Computed values

At the a dielectric-dependent hybrid with spin–orbit coupling level, LaScO3/Ca0.5Pb0.5HfO3 on LaScO3(001) shows a VBO (LaScO3 − Ca0.5Pb0.5HfO3) of -1.025 eV, a calculated energy gap of LaScO3 of 6.168 eV and a calculated energy gap of Ca0.5Pb0.5HfO3 of 4.388 eV.